Relaxed structures from a DFT study of these cases:
- bulk polar (Pca21) Hf0.5Zr0.5O2; ordered alloy, stress-free
- bulk rutile RuO2; stress-free
- a shorted capacitor of polar (Pca21) Hf0.5Zr0.5O2 (001) between O-ended RuO2(100) electrodes; 8 cation planes thick, ordered alloy, rutile RuO2 strained to fit the film, abrupt single-domain model

They can include metastable forms, forms that only their symmetry keeps from distorting, and reference structures, such as a clean host or a free molecule. Many lattices were held, and may come from another functional. Learned potentials proposed many of the starting structures, and made any amorphous part.

A periodic stack of film and electrode (3 H, 24 Hf, 159 O, 30 Ru and 24 Zr atoms), relaxed in r2SCAN+rVV10 with its third lattice vector free:
240
Lattice="5.2453 0 0 0.0046 15.1053 0 0.6352 -1.3962 32.3078" pbc="T T T"
Hf 0.063 9.925 0.013
Zr 2.585 12.621 0.051
O 3.404 1.013 0.732
O 0.731 1.575 0.678
O 3.57 10.995 0.685
O 0.772 6.618 0.799
O 3.37 5.978 0.899
O 0.956 11.557 0.87
O 4.012 3.603 1.056
O 4.095 8.574 1.081
O 1.386 14.068 1.081
O 1.351 4.041 1.159
O 4.065 13.637 1.2
O 1.462 8.941 1.264
Hf 0.11 2.638 2.421
Zr 2.771 -0.016 2.478
Hf 0.155 7.645 2.547
Zr 2.819 10.035 2.477
Hf 0.215 12.684 2.505
Zr 2.739 4.954 2.552
O 4.536 0.945 3.194
O 1.88 1.656 3.155
O 4.584 11.016 3.225
O 1.978 11.72 3.225
O 4.522 5.972 3.269
O 1.881 6.655 3.256
O 3.824 3.573 3.703
O 1.154 3.968 3.733
O 3.836 8.651 3.708
O 3.858 13.687 3.725
O 1.218 14.075 3.707
O 1.205 9.037 3.762
Hf 5.067 -0.067 5.002
Zr 2.418 2.614 5.024
Hf 5.055 4.965 5.041
Zr 2.44 7.649 5.05
Hf 5.083 9.997 5.04
Zr 2.486 12.697 5.039
O 3.296 0.892 5.667
O 0.674 1.624 5.719
O 3.287 5.915 5.698
O 0.665 6.671 5.729
O 3.326 10.978 5.719
O 0.697 11.702 5.718
O 4.001 3.57 6.266
O 1.366 3.996 6.281
O 4.025 8.618 6.276
O 1.374 9.036 6.292
O 4.038 13.67 6.269
O 1.389 14.068 6.259
Zr 2.782 -0.04 7.541
Hf 0.158 2.648 7.549
Hf 0.173 12.699 7.531
Zr 2.785 4.977 7.577
Hf 0.169 7.647 7.571
Zr 2.794 9.987 7.566
O 4.567 0.916 8.21
O 1.925 1.671 8.206
O 4.585 5.909 8.184
O 1.958 6.727 8.173
O 4.564 10.999 8.243
O 1.928 11.723 8.229
O 3.872 3.569 8.815
O 1.211 4.008 8.825
O 3.863 8.617 8.815
O 1.237 9.043 8.821
O 3.863 13.668 8.795
O 1.217 14.071 8.79
Hf 5.07 -0.059 10.048
Zr 2.425 2.654 10.089
Hf 5.038 4.96 10.101
Zr 2.423 7.622 10.123
Hf 5.075 9.972 10.054
Zr 2.46 12.709 10.051
O 3.201 5.815 10.56
O 0.571 6.761 10.594
O 3.282 0.876 10.67
O 3.335 10.998 10.738
O 0.665 1.637 10.76
O 0.701 11.682 10.815
O 4.004 8.64 11.323
O 4.032 13.66 11.343
O 1.381 14.072 11.303
O 3.954 3.541 11.371
O 1.322 4.009 11.356
O 1.313 9.086 11.358
Zr 2.791 -0.006 12.538
Zr 2.771 10.037 12.529
Hf 5.4 2.636 12.62
Zr 2.768 4.991 12.604
Hf 5.416 7.64 12.591
Hf 5.456 12.718 12.565
O 2.1 6.942 12.767
O 4.674 5.781 12.862
O 4.596 0.846 13.198
O 2.001 1.709 13.218
O 1.975 11.779 13.28
O 4.475 11.14 13.448
O 3.896 8.716 13.778
O 1.286 14.075 13.824
O 3.924 3.504 13.924
O 1.198 4.034 13.864
O 1.33 9.214 13.942
O 3.894 13.72 13.92
O 2.939 5.667 14.838
O 0.412 7.046 14.844
Zr 2.433 7.605 14.891
Hf 5.128 -0.135 15.039
Hf 4.944 5.119 14.993
Zr 2.347 2.779 15.145
Hf 5.018 9.973 15.07
Zr 2.564 12.699 15.116
O 0.616 1.705 15.39
O 0.835 11.74 15.689
O 3.604 1.1 15.991
O 3.792 8.713 16.258
O 3.642 11.223 16.331
O 1.524 14.161 16.292
O 1.041 4.132 16.411
O 3.661 3.726 16.5
O 4.133 13.767 16.586
O 0.946 9.449 16.738
O 4.391 6.027 16.858
O 1.964 7.146 16.915
Hf 5.022 2.433 17.143
O 1.794 1.891 17.448
Zr 2.561 5.319 17.444
Hf 5.301 7.653 17.482
Hf 5.313 12.247 17.471
Zr 2.733 0.014 17.642
Zr 2.682 9.778 17.779
H 2.12 2.516 18.186
O 4.418 0.997 18.511
O 1.855 11.527 18.475
H 5.249 -0.515 18.686
O 0.644 13.838 18.717
O 0.772 6.069 18.788
O 3.995 8.552 18.802
O 2.245 3.723 18.925
O 4.461 11.092 19.003
O 4.998 3.409 19.194
H 1.283 3.823 19.208
O 1.355 8.627 19.244
O 3.292 13.765 19.237
O 3.276 6.041 19.383
O 1.699 0.867 19.605
Ru 3.071 12.01 20.133
Ru 1.631 6.826 20.239
Ru 4.997 9.398 20.23
Ru 5.244 1.714 20.272
Ru 3.521 4.328 20.336
Ru 1.753 -0.852 20.384
O 3.338 10.151 21
O 3.642 2.509 21.089
O 5.277 7.627 21.083
O 5.367 -0.028 21.168
O 1.904 5.1 21.168
O 1.543 12.521 21.196
O 4.226 12.557 21.65
O 0.979 2.533 21.701
O 4.528 5.087 21.716
O 2.645 7.584 21.684
O 0.754 10.079 21.703
O 2.738 -0.017 21.802
Ru 2.414 9.357 22.535
Ru 4.295 -0.806 22.587
Ru 2.597 1.789 22.567
Ru 0.844 4.315 22.587
Ru 4.266 6.86 22.566
Ru 0.556 11.794 22.628
O 4.191 1.01 23.436
O 2.467 3.56 23.435
O 0.639 6.093 23.434
O 4.047 8.624 23.398
O 2.213 11.092 23.453
O 0.63 13.598 23.499
O 1.57 1.052 24.035
O 1.435 8.578 24.043
O 3.25 13.582 24.034
O 5.057 3.591 24.053
O 3.258 6.1 24.062
O 4.853 11.042 24.079
Ru 1.685 -0.729 24.893
Ru 5.213 1.814 24.893
Ru 3.437 4.324 24.925
Ru 1.617 6.81 24.925
Ru 5.036 9.278 24.923
Ru 3.274 11.807 24.907
O 5.357 0.054 25.736
O 3.604 2.548 25.776
O 1.799 5.036 25.786
O 5.216 7.505 25.783
O 3.416 10.037 25.791
O 1.72 12.589 25.77
O 2.736 0.04 26.302
O 4.357 12.607 26.273
O 0.985 2.518 26.39
O 4.413 5.003 26.435
O 2.59 7.534 26.418
O 0.79 10.033 26.377
Ru 4.357 -0.697 27.139
Ru 2.61 1.772 27.246
Ru 0.652 11.841 27.189
Ru 0.802 4.263 27.285
Ru 4.196 6.773 27.288
Ru 2.386 9.307 27.268
O 4.218 1.04 28.132
O 4.014 8.541 28.134
O 2.193 11.096 28.075
O 0.664 13.601 28.057
O 2.432 3.517 28.188
O 0.568 6.023 28.162
O 3.336 13.635 28.488
O 1.563 0.915 28.639
O 4.761 11.174 28.636
O 1.302 8.562 28.682
O 5.071 3.473 28.76
O 3.154 6.056 28.766
Ru 1.777 -0.897 29.525
Ru 3.167 12.012 29.499
Ru 5.308 1.687 29.607
Ru 3.474 4.288 29.623
Ru 1.515 6.837 29.597
Ru 4.937 9.451 29.551
O 5.505 -0.151 30.432
O 3.328 10.276 30.374
O 5.096 7.685 30.525
O 1.939 5.075 30.619
O 1.573 12.588 30.609
O 2.924 -0.101 30.69
O 3.842 2.558 30.684
O 0.766 10.072 30.822
O 4.574 5.104 30.932
O 1.228 2.308 30.986
O 2.324 7.705 31.103
O 4.165 12.616 31.077
Zr 2.989 1.27 32.228
Hf 5.64 3.738 32.226
Hf 5.613 13.663 32.234
Zr 3.109 6.123 32.274

A periodic stack of film and electrode (3 H, 24 Hf, 159 O, 30 Ru and 24 Zr atoms), relaxed in r2SCAN+rVV10 with its third lattice vector free:
240
Lattice="5.2453 0 0 0.0046 15.1053 0 0.4595 4.0849 32.5911" pbc="T T T"
Zr 2.51 7.634 0.132
O 3.305 11.099 0.564
O 0.897 1.378 0.776
O 0.619 11.554 0.794
O 3.601 1.245 0.915
O 3.995 13.764 0.943
O 1.384 13.98 0.907
O 1.807 3.731 0.979
O 3.853 6.362 0.996
O 1.2 6.275 1.1
O 4.043 8.847 1.188
O 1.431 9.001 1.215
O 4.473 3.972 1.322
Zr 2.833 5.042 2.3
Zr 2.692 15.091 2.304
Hf 0.145 2.561 2.399
Hf 0.068 7.548 2.364
Hf 5.268 12.759 2.363
Zr 2.697 10.059 2.455
O 4.406 11.156 3.244
O 1.766 11.722 3.167
O 4.416 1.039 3.316
O 1.815 1.533 3.269
O 1.82 6.569 3.375
O 4.426 6.132 3.458
O 3.711 13.755 3.588
O 1.074 14.072 3.6
O 3.736 3.672 3.702
O 1.099 3.925 3.657
O 3.712 8.734 3.698
O 1.073 8.985 3.678
Zr 2.443 2.62 4.918
Hf 5.03 10 4.917
Zr 2.408 12.679 4.891
Hf 5.034 15.07 4.934
Hf 5.069 4.945 4.969
Zr 2.436 7.605 4.96
O 3.283 11.038 5.715
O 0.682 11.641 5.746
O 3.328 0.973 5.789
O 0.699 1.532 5.817
O 3.375 6.02 5.875
O 0.737 6.534 5.884
O 1.4 3.919 6.236
O 4.041 8.68 6.228
O 1.374 8.98 6.225
O 4.018 13.688 6.194
O 1.387 14.016 6.2
O 4.033 3.613 6.261
Hf 0.115 12.692 7.447
Hf 0.11 2.598 7.489
Zr 2.715 4.981 7.494
Hf 5.341 7.638 7.485
Zr 2.712 10.019 7.452
Zr 2.724 15.053 7.462
O 1.827 1.573 8.318
O 1.807 6.602 8.348
O 4.471 11.067 8.263
O 1.821 11.674 8.297
O 4.415 6.057 8.415
O 4.442 16.103 8.359
O 3.752 8.691 8.738
O 3.749 3.64 8.809
O 1.106 3.944 8.788
O 1.13 8.993 8.758
O 3.767 13.71 8.775
O 1.114 14.039 8.784
Zr 2.42 2.572 10.03
Hf 5.025 4.945 10.032
Zr 2.443 7.627 10.006
Hf 5.053 10.028 9.967
Zr 2.403 12.716 10.014
Hf 5.022 15.036 10.042
O 3.323 11.05 10.748
O 0.669 1.563 10.854
O 0.699 6.556 10.856
O 0.724 11.609 10.924
O 3.32 16.055 10.904
O 3.376 6.047 10.981
O 4.033 8.692 11.218
O 1.379 3.926 11.318
O 1.363 8.951 11.284
O 4.01 3.624 11.369
O 4.022 13.68 11.36
O 1.386 14.045 11.364
Zr 2.67 10.081 12.433
Hf 5.274 7.607 12.493
Hf 5.349 2.57 12.575
Zr 2.678 4.926 12.574
Hf 5.412 12.743 12.608
Zr 2.783 15.033 12.659
O 1.72 6.572 13.296
O 4.425 11.111 13.36
O 1.828 11.652 13.439
O 1.862 16.723 13.38
O 4.527 16.051 13.46
O 3.701 8.731 13.65
O 4.26 6.177 13.685
O 1.098 8.919 13.807
O 3.728 3.629 13.927
O 1.054 3.97 13.86
O 3.851 13.649 13.947
O 1.209 14.064 13.952
Zr 2.496 7.565 14.922
Hf 5.033 10.001 14.926
Zr 2.36 2.572 15.163
Hf 4.902 4.876 15.197
Zr 2.425 12.682 15.221
Hf 5.006 14.952 15.265
O 3.323 16.033 15.825
O 1.039 6.31 15.925
O 0.94 11.332 15.938
O 3.917 8.75 16.077
O 3.606 11.209 16.214
O 1.064 3.804 16.325
O 3.636 6.272 16.316
O 1.294 8.764 16.341
O 0.858 16.41 16.266
O 3.745 3.676 16.52
O 3.844 13.721 16.54
O 1.199 13.793 16.487
Hf 5.113 7.609 17.372
Zr 2.223 5.181 17.464
Hf 5.121 12.274 17.508
Zr 2.537 9.878 17.584
Zr 2.461 15.168 17.661
Hf 5.374 2.614 17.816
O 0.419 5.961 18.372
O 3.857 16.37 18.392
O 3.605 8.454 18.532
O 1.555 11.365 18.478
O 1.813 3.545 18.653
O 4.152 10.991 18.842
O 5.167 13.69 18.849
O 0.916 8.569 18.947
O 1.075 16.156 18.998
O 2.802 6.008 19.237
O 2.602 13.737 19.161
O 4.451 3.578 19.351
Ru 1.131 6.797 20.092
Ru 4.559 9.33 20.065
Ru 2.74 11.912 20.067
Ru 2.845 4.258 20.211
Ru 1.021 14.399 20.153
Ru 4.612 16.883 20.235
O 4.763 7.569 20.906
O 2.931 10.101 20.867
O 1.24 5.058 20.983
O 1.208 12.657 20.998
O 4.694 15.133 21.026
O 3.018 17.61 21.03
O 2.1 7.572 21.524
O 0.319 10.103 21.482
O 3.811 12.596 21.504
O 3.855 5.041 21.611
O 2.076 15.134 21.571
O 0.381 17.646 21.649
Ru 3.717 6.844 22.395
Ru 1.927 9.346 22.365
Ru 5.396 11.842 22.405
Ru 3.67 14.357 22.444
Ru 5.477 4.327 22.459
Ru 1.984 16.893 22.477
O 3.548 8.618 23.228
O 1.778 11.106 23.24
O 1.853 3.591 23.314
O 5.322 6.107 23.284
O 5.282 13.613 23.288
O 3.588 16.139 23.325
O 4.477 3.598 23.941
O 2.71 6.117 23.912
O 0.929 8.594 23.885
O 4.394 11.084 23.875
O 2.654 13.608 23.89
O 0.957 16.162 23.917
Ru 4.536 9.308 24.736
Ru 2.778 11.827 24.725
Ru 1.062 14.376 24.739
Ru 2.861 4.343 24.785
Ru 1.072 6.82 24.769
Ru 4.614 16.917 24.768
O 4.682 7.53 25.625
O 2.911 10.039 25.575
O 1.172 12.594 25.558
O 4.703 15.125 25.568
O 3.018 17.675 25.615
O 1.228 5.049 25.656
O 5.523 10.073 26.2
O 3.777 12.618 26.183
O 2.079 15.172 26.186
O 3.86 4.998 26.31
O 2.065 7.51 26.263
O 0.404 17.621 26.25
Ru 5.394 11.869 27.015
Ru 3.684 14.424 27.023
Ru 3.68 6.769 27.142
Ru 1.894 9.3 27.058
Ru 2.058 16.956 27.084
Ru 5.502 4.27 27.164
O 1.764 11.114 27.804
O 5.26 13.691 27.808
O 3.522 8.591 27.914
O 5.315 6.033 28.015
O 3.655 16.149 27.95
O 1.91 3.589 28.051
O 0.861 8.558 28.54
O 4.377 11.153 28.497
O 2.626 13.729 28.464
O 1.095 16.228 28.566
O 2.706 6.043 28.692
O 4.527 18.56 28.654
Ru 2.711 11.927 29.23
Ru 4.51 9.378 29.332
Ru 0.963 14.459 29.357
Ru 2.965 4.248 29.533
Ru 1.06 6.795 29.455
Ru 4.694 16.721 29.48
O 1.076 12.662 29.762
O 2.746 10.104 30.06
O 4.529 7.522 30.185
O 4.663 14.987 30.516
O 3.171 17.508 30.457
H 1.319 17.883 30.453
O 1.476 5.09 30.701
O 5.238 10.043 30.877
O 4.027 4.878 31.043
O 1.713 7.667 31.036
O 3.536 12.766 30.975
H 3.046 13.643 30.971
O 1.888 14.869 31.11
O 0.637 17.537 31.059
H 0.477 11.57 31.31
O 2.57 10.027 31.463
O 4.479 7.596 31.63
O 0.917 12.213 31.904
Zr 2.815 6.286 32.107
Zr 2.598 16.518 32.283
Hf 5.423 4.149 32.39
Hf 5.472 14.148 32.376
Hf 0.766 8.952 32.462
